Calculated properties

Calculations on the point defect Snᵢ× in PdAg₅Sn₂ [#156] (32-atom cell) with DFT-r2SCAN (remark: doubtful: the cell, or its vacuum, may be too small for this result) yield a DOS within ~0.4 eV of EF of 0.312 states/eV per atom.